Simulation summary

Calculations on R-phase nitinol (P3̄) with r²SCAN (remark: the magnetic order is undecided) yield a net magnetic moment μ of 0.00 μ_B/atom.